DFT results

Task: estimate the DFT-r2SCAN result for Li2MgCdP2 (P-4m2).
Answer: bulk modulus 58 GPa

Q: What does HSE06+D3 give for C5H5N3Te (P-1)?
A: The volume is 12.6 Å³/atom.

Q: What does DFT-HSE06 give for PTlF6 (R-3) (remark: doubtful)?
A: The electron effective mass is 0.72 m_e.

Q: What does DFT-HSE06 give for Ti4CoSe8 (C2/m)?
A: The calculated band gap is 0.00 eV.

Q: What does r2SCAN+D4 give for C5H5FBrN (P21/m)?
A: The calculated smallest direct gap is 2.785 eV.

Task: estimate the RPA@r2SCAN result for BeRuSi (I4mm).
Answer: formation energy -0.56 eV/atom

Task: estimate the AK13 result for Cd5Mg2S6Se (R3m).
Answer: calculated band gap 3.02 eV

Q: What does MS-PBEl give for PtC2O4 (P21/c) (remark: doubtful: it includes the strain energy of another functional's geometry)?
A: The formation energy is -0.71 eV/atom.

Q: What does WC give for In2Sc3AlN6 (Pm)?
A: The formation energy is -1.34 eV/atom.

Task: estimate the PET-OMAD-S (machine-learned potential) result for In4SiS3 (P2/c).
Answer: transverse speed of sound in a polycrystal 2.106 km/s and elastic Debye temperature 252.7 K

Task: estimate the GFN1-xTB (tight binding) result for Rh8Cu (I4/mmm).
Answer: volume 14.2 Å³/atom

Q: What does DFT-PBEsol give for HfTi2PdNi3P4 (Pm) (6 GPa)?
A: The density of states within about 0.4 eV of the Fermi level is 0.363 states/eV per atom.

Task: estimate the DFT (LDA) result for HfZrNb2Ga2 (I4mm).
Answer: density of states within about 0.4 eV of the Fermi level 0.775 states/eV per atom

Q: What does DFT-PBEsol give for NaDyO2 (R-3m)?
A: The mean Fermi velocity is 0.500 10⁵ m/s, the spin polarisation near the Fermi level is -100 % and the largest spin moment on one atom is 4.811 μB.

Task: estimate the DFT-r2SCAN result for RuIrNi3Al5 (P4mm).
Answer: density of states within about 0.2 eV of the Fermi level 0.427 states/eV per atom

Task: estimate the r2SCAN+D3(BJ)-ATM result for C8H6N2S6 (P21/c) (at 0.5 GPa).
Answer: hole mass (harmonic mean over directions) 1.028 m_e

Task: estimate the DFT-r2SCAN result for PtNi2Ge4 (R-3m) (-2.4% biaxial strain in the (0001) plane).
Answer: lattice constant a 3.725 Å, lattice constant c 25.79 Å, density 9.690 g/cm³, mean distance to the nearest neighbour 2.411 Å, shortest distance from Pt to its first shell of neighbours 2.561 Å and longest distance from Pt to its first shell of neighbours 2.595 Å

Task: estimate the DD-r2SCANH result for InGa2Al3As6 (P3m1) (+1.6% axial strain along [11-20] at fixed cross-section).
Answer: calculated band gap 1.27 eV

Task: estimate the DFT-r2SCAN result for Co2Al3 (I4/mmm) (3 GPa).
Answer: density of states within about 0.2 eV of the Fermi level 0.265 states/eV per atom, spin polarisation near the Fermi level 57.41 % and largest spin moment on one atom 0.725 μB

Task: estimate the PET-OMat-S (machine-learned potential) result for In2Al3BN6 (R3).
Answer: shear modulus (Hill average) 78.95 GPa, Young's modulus (Hill average) 201.2 GPa, elastic constant C11 324.0 GPa, elastic constant C12 111.7 GPa, elastic constant C13 71.91 GPa and elastic constant C33 216.0 GPa

Task: estimate the BEEF-vdW result for Ta2Au2C (R-3m).
Answer: volume 15.8 Å³/atom

Task: estimate the DFT-HSE06 result for BeHg3STe3 (Pmm2) (remark: doubtful: it includes the strain energy of another functional's geometry).
Answer: formation energy -0.27 eV/atom

Q: What does r2SCANh give for C6H10N2O4 (Ibam) (at 3 GPa)?
A: The calculated smallest direct gap is 2.259 eV.

Q: What does DFT-r2SCAN give for TaPd2 (Immm)?
A: The density of states within about 0.2 eV of the Fermi level is 0.557 states/eV per atom, the mean Fermi velocity is 5.415 10⁵ m/s, the shear modulus (Hill average) is 78.56 GPa, the Young's modulus (Hill average) is 211.0 GPa, the Poisson's ratio (Hill average) is 0.343 and the longitudinal speed of sound in a polycrystal is 4.840 km/s.